Computed values

With G0W0@r2SCAN, with spin-orbit coupling where it matters, averaged at 300 K, over all directions, we obtain for Ga<sub>4</sub>Na<sub>3</sub>KSe<sub>6</sub> [C2/m] (start: r²SCAN, carriers: electrons) a mean G₀W₀ electron effective mass of 0.25 mₑ.